Calculated properties

r²SCAN run on orthorhombic Bi3RuO7 in C2221 finished: volume = 14 Å³/atom
r²SCAN run on monoclinic AuIrO4 in P2/m finished: volume = 13 Å³/atom
r²SCAN run on orthorhombic Li2Mn2GeO5 in Imm2 finished: shear modulus = 35 GPa, Young's modulus = 91 GPa
HSE06 run on monoclinic Ba2LaTaO6 in C2/m finished: computed band gap = 5.1 eV
r²SCAN run on MgHfF6 in Fm-3m finished: bulk modulus = 83 GPa
r²SCAN run on Mg2NbN3 in Imm2 finished: formation energy = -1.2 eV/atom
r2SCAN+rVV10 run on triclinic LaGeNbSe5 in P-1 (remark: the magnetic order is undecided) finished: largest atomic moment = 0.56 μB, magnetisation = 0.05 T, size of the spin polarisation at Fermi level = 60 %, lead of parallel spins over the best other order = 0.0 meV per magnetic atom
r2SCAN+rVV10 run on tetragonal Ag2CuSbO4 in P4122 finished: density = 7.35 g/cm³, energy above competing phases = 125 meV/atom, cohesive energy = 3.90 eV/atom, states at Fermi level = 0.08 per eV per atom
r²SCAN run on rhombohedral FeGaB in R-3m finished: net magnetic moment = 0.0 μB/atom
HSE06 run on rhombohedral Ba2MgIrO6 in R-3m finished: computed least direct gap = 1.96 eV, density = 7.14 g/cm³, energy above competing phases = 25 meV/atom
r²SCAN run on calcite-type aluminium orthoborate finished: density = 3.60 g/cm³, energy above competing phases = 2 meV/atom, cohesive energy = 6.62 eV/atom
r2SCAN+rVV10 run on trigonal ordered NiHf0.5Zr0.5S3 in P3m1 finished: largest atomic moment = 1.18 μB, magnetisation = 0.00 T, size of the spin polarisation at Fermi level = 1 %